DFT results

With GGA-PBE, we obtain for Cu2InAlSe4 (space group P-3m1) (+0.75% uniaxial strain along [11-20]) a V/N of 25.1 Å3/atom.
Calculations on WMo2ReS8 (space group Pmm2) (-2.4% uniaxial strain along [010]) with GGA-PBE yield a DOS near EF (about ±0.4 eV) of 0.244 states/eV per atom.
With GGA-PBE, we obtain for a sheet of WS2 (on the lattice of WSe2) (remark: without LO-TO splitting) a maximum zone-center phonon frequency (no LO-TO splitting) of 399 cm-1.
Calculations on β-germanium nitride (under uniaxial strain of +2.4% in the [0001] direction, other dimensions fixed) with GLLB-SC yield a calculated Eg (direct) of 2.992 eV.